Computed values

Compound & System & Functional & Remark & Harmonic vibrational frequency of the O-H stretch [1/cm] & Bond length d(O-H) [angstrom] & QTAIM charge of H [e] \\
\hline
interstitial H in a-InGaZnO₄ cooled at a rate of 270 K ps⁻¹ & in charge state -1, bonded as H–O(In)2(Zn) with O–In 2.22, 2.24 Å and O–Zn 2.24 Å, next O 2.32 Å from H & r²SCAN & a learned potential made the glass; this method's wavenumbers just missed their lab check & 3726 & 0.967 & 0.57 \\